Simulation summary

crystal	space group	system	measured	theory	calculated band gap [eV]
B3 AlAs	-	-	band gap 2.15 eV (zincblende, 300 K, indirect, excitonic gap, photoluminescence)	vdW-DF3-opt1	1.44
LaAlCO	P63mc	-	-	vdW-DF2	1.44
Pt₂AuCu	P4/mmm	-	-	r2SCAN+SOC	0.00
MgN₆	Fddd	-	-	hybrid DFT (HSE06)	5.63
Al2SnSe	I-42d	+1% biaxial strain in the (110) plane	-	hybrid DFT (HSE06)	1.45
TaMoSi	Ima2	-	-	TM	0.00
ordered Rb₀.₇₅K₀.₂₅I₂	Cm	-	-	hybrid DFT (HSE06)	1.65
LiPdH	P4/mmm	-	-	BEEF-vdW	0.00
WSe₃	Pbcm	-	-	hybrid DFT (HSE06)	0.45
Ti₄V₂C₃	P31m	-	-	DFT (r2SCAN)	0.00
GaO	Imm2	-1% uniaxial strain along [010]	-	hybrid DFT (HSE06)	2.83
Sc₄Au₃Al	R-3m	under an applied pressure of 3 GPa	-	hybrid DFT (HSE06)	0.00
SnSi3	R3m	-0.8% biaxial strain in the (0001) plane	-	B1WC	0.73
BaAl2Se4	I422	-	-	PBE0	4.91
Nb₂AlMo	P4/mmm	-	-	hybrid DFT (HSE06)	0.00
cubic Laves phase NaPt₂	-	-	-	vdW-DF3-opt1	0.00